DFT-LDA predicts that AlCu2GaY in I4mm, No. 107 (at 20 GPa) has a density of states within about 0.2 eV of the Fermi energy of 0.492 states/eV per atom.